Formula & Symmetry & Method & Result \\
\hline
orthorhombic MoWSc & Imma & DFT (r2SCAN) & bulk elastic modulus 179 GPa \\
orthorhombic RePuB₄ & Pbam & DFT (r2SCAN) & B 2p orbital occupancy per atom 2.4; centre of gravity of the occupied B 2p states with respect to the Fermi energy -4.66 eV \\